Simulation summary

Calculations on Y2TcH6 (Fm-3m) with linear response in PBEsol yield an electron-phonon coupling λ of 1.51.
Calculations on orthorhombic CaPtGa₂ (Cmcm, no. 63) with linear response in PBEsol yield an electron-phonon coupling λ of 0.45.
With linear response in r2SCAN, we obtain for cubic Li₂MgTl (F-43m, no. 216) an electron-phonon coupling λ of 0.39.
With linear response in PBEsol, we obtain for L12 PdPt₃ an electron-phonon coupling λ of 0.42.
With linear response in PBEsol, we obtain for β-Pd₂As an electron-phonon coupling λ of 0.81.
With linear response in PBEsol, we obtain for tetragonal KMg₂Hg₂ (I4/mmm, no. 139) an electron-phonon coupling λ of 0.47.
Calculations on trigonal LaTh₂ (P-3m1, no. 164) with linear response in PBEsol yield an electron-phonon coupling λ of 1.07.
With linear response in PBEsol, we obtain for TaGa3 (I4/mmm) an electron-phonon coupling λ of 0.17.
With linear response in PBEsol, we obtain for tetragonal AgCu₂AsTe₄ (I-42m, no. 121) an electron-phonon coupling λ of 0.21.
Calculations on trigonal Ir₃Te₅Se (P31m, no. 157) with linear response in r2SCAN yield an electron-phonon coupling λ of 1.03.
Calculations on hexagonal CuTiS₂ (P6₃mc, no. 186) with linear response in PBEsol yield an electron-phonon coupling λ of 0.71.
Calculations on Na2PdAg3 (R-3m) with linear response in PBEsol yield an electron-phonon coupling λ of 0.14.
With linear response in PBEsol, we obtain for cubic Zr₄CN₃ (Pm-3m, no. 221) an electron-phonon coupling λ of 0.54.
With linear response in r2SCAN, we obtain for orthorhombic LiNb₂Se₄ (Pnnm, no. 58) an electron-phonon coupling λ of 1.11.
Calculations on tetragonal RaAuH₂ (P4/mbm, no. 127) with linear response in PBEsol yield an electron-phonon coupling λ of 0.77.
With linear response in PBEsol, we obtain for D022 TiAl₃ an electron-phonon coupling λ of 0.16.
With linear response in PBEsol, we obtain for half-Heusler MgCuSb an electron-phonon coupling λ of 0.13.
Calculations on cubic LiCu₂Al (Fm-3m, no. 225) with linear response in PBEsol yield an electron-phonon coupling λ of 0.28.
Calculations on tetragonal Th₂Cu (I4/mcm, no. 140) with linear response in PBEsol yield an electron-phonon coupling λ of 0.76.
Calculations on SrGeH (Cmcm) with linear response in PBEsol yield an electron-phonon coupling λ of 0.48.
With linear response in PBEsol, we obtain for orthorhombic Ba₂Bi₃ (Immm, no. 71) an electron-phonon coupling λ of 0.92.
With linear response in PBEsol, we obtain for trigonal Li₃Cu₂Al (P-3m1, no. 164) an electron-phonon coupling λ of 0.47.
With linear response in PBEsol, we obtain for tetragonal Lu₂Au₃Hg (P4mm, no. 99) an electron-phonon coupling λ of 0.22.
With linear response in PBEsol, we obtain for tetragonal LuZrTcBe (P4mm, no. 99) an electron-phonon coupling λ of 0.50.
With linear response in PBEsol, we obtain for tetragonal ThBe₂Si₂ (I4/mmm, no. 139) an electron-phonon coupling λ of 0.57.
Calculations on hexagonal TaS (P-6m2, no. 187) with linear response in PBEsol yield an electron-phonon coupling λ of 0.84.
With linear response in PBEsol, we obtain for hexagonal LiMg₂Zr (P-6m2, no. 187) an electron-phonon coupling λ of 0.59.
Calculations on cubic LaB₆ (Pm-3m, no. 221) with linear response in PBEsol yield an electron-phonon coupling λ of 0.22. Experiment gives LaB6 (Pm-3m) an electron–phonon coupling constant of 0.33 (by McMillan's formula, from superconducting transition temperature).
Calculations on antiperovskite Ti₃InC (Pm-3m, no. 221) with linear response in PBEsol yield an electron-phonon coupling λ of 0.26.
Calculations on hexagonal NaBaAu₄ (P6/mmm, no. 191) with linear response in PBEsol yield an electron-phonon coupling λ of 0.27.
Calculations on cubic Lu₂IrPd (Fm-3m, no. 225) with linear response in PBEsol yield an electron-phonon coupling λ of 0.17.
With linear response in PBEsol, we obtain for orthorhombic SrLaAu₄ (Imm2, no. 44) an electron-phonon coupling λ of 0.47.